First-principles data

rev-vdW-DF2 run on c-CCH₂CH₂CHCCH₂CH₂CH/Ir(111) finished: shortest bond from adsorbate C to surface Ir = 2.06 Å, longest C-C bond length within the adsorbate = 1.54 Å